DFT results

When a sheet of MoS2 (two layers, turned 180°, S over a hollow) is calculated with DFT-HSE06, the computed band gap is 1.8 eV.